Simulation summary

We ran r²SCAN on monoclinic Na<sub>3</sub>NpO<sub>4</sub>(OH)<sub>2</sub>·2H<sub>2</sub>O [P2<sub>1</sub>/c] and found that its shortest O–H bond length is 0.98 Å, its shortest Np–O bond length is 1.89 Å and its shortest Na–O bond length is 2.31 Å.
We ran r²SCAN on hexagonal Ta<sub>4</sub>C<sub>2</sub>SbAs [P-6m2] and found that its ħω_p (intraband, unscreened) is 4.63 eV, its lowest plasmon frequency is 21.42 eV, its localised surface plasmon Q factor (−ε<sub>1</sub>/ε<sub>2</sub>) for 633 nm light is 0.11, its fraction of incident sunlight absorbed by an opaque specimen is 42 %, its T<sub>lum</sub> (film thickness 10 nm) is 21 % and its hyperbolic window width is 0.00 eV.
We ran r²SCAN on L21 SnTiNi<sub>2</sub> and found that its ħω_p is 3.76 eV, its v<sub>F</sub>,rms is 3.64 ×10⁵ m/s and its bulk resistivity × electron mean free path is 12.9 ×10⁻¹⁶ Ω m².
When cubic Zn<sub>3</sub>CaK<sub>4</sub>F<sub>12</sub> [Im-3m] is calculated with r2SCAN shifted to the HSE06 gap, the static refractive index n(0) is 1.45, the ion-clamped dielectric constant is 2.11, the real part of the complex refractive index at 589 nm is 1.46, the Abbe number (ν<sub>d</sub>) is 99, the direct optical absorption onset E<sub>onset</sub> at 1 μm⁻¹ is 8.57 eV and the calculated absorption edge offset above E<sub>g</sub> is 1.72 eV.
When Ta2Pd [Fmmm] is calculated with r²SCAN, the DOS at the Fermi level is 0.74 per eV per atom.
When tetragonal Ga<sub>2</sub>Co<sub>3</sub>Mo [P4/mmm] is calculated with r²SCAN, the ħω_p (intraband, unscreened) is 4.16 eV, the smallest eigenvalue of the unscreened plasma frequency tensor is 2.98 eV, the lowest plasmon frequency is 15.32 eV, the fraction of incident sunlight absorbed by an opaque specimen is 43 %, the T<sub>lum</sub> (film thickness 10 nm) is 21 % and the hyperbolic window width is 0.00 eV.
When tetragonal BiAc<sub>2</sub>HO [I-4m2] is calculated with r²SCAN, the electric field gradient V<sub>zz</sub> at O is -0.37 ×10²¹ V/m², the η of the EFG at O is 0.00, the magnitude of the O quadrupole coupling constant is 0.230 MHz, the highest NQR transition frequency for O is 0.069 MHz, the electric field gradient V<sub>zz</sub> at H is -0.05 ×10²¹ V/m² and the η of the EFG at H is 0.00.
We ran r²SCAN on tetragonal Ga<sub>3</sub>NiSr<sub>2</sub>Ge<sub>4</sub> [P-4m2] and found that its DOS at the Fermi level is 0.32 per eV per atom.
We ran r²SCAN on tetragonal In<sub>9</sub>HfLa<sub>2</sub> [P4/mmm] and found that its bulk resistivity times mean free path along the axis where the product is largest is 24.0 ×10⁻¹⁶ Ω m².
When rhombohedral AlGa<sub>2</sub>RhSc<sub>4</sub> [R-3m] is calculated with r²SCAN, the σ<sub>abs</sub>/V for a small spherical nanoparticle in water at λ = 400–700 nm is 15 μm²/μm³ and the σ<sub>abs</sub>/V for a small spherical nanoparticle in water at λ = 700–1350 nm is 6.0 μm²/μm³.
We ran r2SCAN+U on Cs3CoF5 [I4/mcm] and found that its μ<sub>0M</sub> is 0.17 T.
When SrNi2Sn [R-3m] is calculated with r²SCAN, the reflectance dip wavelength is 620 nm and the dip reflectivity R<sub>dip</sub> is 41 %.
When PaS2 [P-62m] is calculated with r²SCAN, the shortest Pa–S bond length is 2.77 Å.
When the 193Ir Mössbauer spectrum of MnIrTe4 [P2/m] is calculated with r2SCAN+rVV10, the Ir Mössbauer isomer shift with respect to iridium metal is -0.71 mm/s.
When hexagonal Ir<sub>3</sub>GdB<sub>2</sub> [P6/mmm] is calculated with r²SCAN, the elastic constant C<sub>11</sub> is 453 GPa, the elastic constant C<sub>12</sub> is 145 GPa, the elastic constant C<sub>13</sub> is 187 GPa, the elastic constant C<sub>33</sub> is 418 GPa and the elastic constant C<sub>44</sub> is 148 GPa.
We ran r²SCAN on orthorhombic RuSr<sub>2</sub>O<sub>5</sub> [Pnma] and found that its incompressibility is 100 GPa.
We ran r²SCAN on monoclinic Ga<sub>3</sub>Sr<sub>3</sub>Si [C2/m] and found that its ⟨V<sub>Bader</sub>⟩(Sr) is 21.7 Å^3, its ⟨V<sub>Bader</sub>⟩(Ga) is 32.7 Å^3 and its ⟨V<sub>Bader</sub>⟩(Si) is 27.5 Å^3.
When monoclinic Co<sub>3</sub>Sc<sub>4</sub>Sb<sub>4</sub> [Pm] is calculated with r²SCAN, the ⟨V<sub>Bader</sub>⟩(Sc) is 11.8 Å^3, the ⟨V<sub>Bader</sub>⟩(Co) is 15.5 Å^3 and the ⟨V<sub>Bader</sub>⟩(Sb) is 30.5 Å^3.
We ran r²SCAN on tetragonal Cu<sub>2</sub>LaGeSi [I4mm] and found that its per-atom electron population of the occupied La(5d) states is 2.3, its La 5d-band center vs. E<sub>F</sub> (occupied states) is -2.77 eV, its per-atom electron population of the occupied La(4f) states is 0.2, its La 4f-band center vs. E<sub>F</sub> (occupied states) is -2.00 eV, its per-atom electron population of the occupied Cu(3d) states is 9.7 and its Cu 3d-band center vs. E<sub>F</sub> (occupied states) is -3.48 eV.
When rhombohedral VGaIn<sub>2</sub>O<sub>6</sub> [R3] is calculated with r2SCAN+U, the calculated bandgap is 1.16 eV.
When monoclinic ordered SrTe<sub>0.75</sub>S<sub>0.25</sub> [P2/c] is calculated with r2SCAN+rVV10, the elastic constant C<sub>46</sub> is 10.8 GPa.
We ran r²SCAN on monoclinic NpCa<sub>5</sub>N<sub>5</sub> [C2/m] and found that its per-atom electron population of the occupied Np(6d) states is 2.0, its VBM-referenced center of mass of the occupied Np 6d partial DOS is -2.73 eV, its per-atom electron population of the occupied Np(5f) states is 3.8, its VBM-referenced center of mass of the occupied Np 5f partial DOS is -1.28 eV, its per-atom electron population of the occupied N(2p) states is 4.4 and its VBM-referenced center of mass of the occupied N 2p partial DOS is -1.87 eV.
We ran r2SCAN+rVV10 on tetragonal AuRbPo<sub>2</sub> [P4/mbm] and found that its energy above the ground-state hull is 42 meV per atom, its cohesive energy per atom is 2.83 eV per atom, its density ρ is 7.94 g/cm³ and its formation energy with SOC is -0.397 eV per atom.
We ran r2SCAN+rVV10 on monoclinic C<sub>16</sub>H<sub>17</sub>BrO<sub>4</sub> [P2<sub>1</sub>] and found that its electron effective mass for density of states calculations is 11 m₀, its N<sub>C</sub> (300 K) is 9.6e+20 cm^-3, its gap to the next-higher conduction band is 0.00 eV, its hole effective mass is 26 m₀, its m*<sub>DOS</sub>,h is 13 m₀ and its valence-band effective DOS at 300 K is 1.1e+21 cm^-3.
When KMnUS3 [Cmcm] is calculated with r²SCAN, the absolute value of the spin moment μ<sub>S</sub> at the Mn site (SOC included) is 3.84 μ_B, the absolute value of the spin moment μ<sub>S</sub> at the U site (SOC included) is 2.12 μ_B and the net spin moment μ<sub>S</sub> from a spin-orbit calculation is 2.10 μB per formula unit.
When orthorhombic Pt<sub>2</sub>CaSi [Pnma] is calculated with r²SCAN, the average interband dielectric loss factor ε″ over the 800–2500 nm band is 27.
When triclinic VNpLiO<sub>6</sub> [P-1] is calculated with HSE06, the maximum magnitude of the atomic-sphere moment μ(Np) is 0.81 μ_B.
When monoclinic MnBaRbS<sub>4</sub> [P2<sub>1</sub>/m] is calculated with r2SCAN+rVV10, the m<sub>e</sub>* (19° from [100]) is 0.74 m₀, the electron m* (∥ b) is 0.91 m₀ and the electron mass 19° off the ab-plane normal is 2.4 m₀.
We ran r²SCAN on tetragonal Sn<sub>2</sub>LaGe [P4/mmm] and found that its Fermi-level DOS projected onto La 5d orbitals (per eV per La atom) is 0.40, its Fermi-level DOS projected onto La 4f orbitals (per eV per La atom) is 0.21, its Fermi-level DOS projected onto Sn 5s orbitals (per eV per Sn atom) is 0.076, its Fermi-level DOS projected onto Sn 5p orbitals (per eV per Sn atom) is 0.43, its Fermi-level DOS projected onto Ge 4s orbitals (per eV per Ge atom) is 0.067 and its Fermi-level DOS projected onto Ge 4p orbitals (per eV per Ge atom) is 0.51.
We ran r²SCAN on La3CoGa3Sn2 [P-62m] and found that its shortest Co–Ga bond length is 2.75 Å, its smallest gallium–gallium separation d<sub>min</sub> is 2.75 Å, its shortest La–Co bond length is 2.82 Å and its shortest Ga–Sn bond length is 3.08 Å.
We ran r²SCAN on tetragonal AlZnPd<sub>2</sub>La [I-4m2] and found that its shortest Pd–Al bond length is 2.55 Å, its shortest Pd–Zn bond length is 2.55 Å and its shortest La–Pd bond length is 3.24 Å.
We ran r²SCAN on tetragonal Fe<sub>2</sub>SrP<sub>2</sub> [I4/mmm] and found that its volume dependence of the magnetic moment, ∂ln m/∂ln V is 1.28 and its K is 60.4 GPa.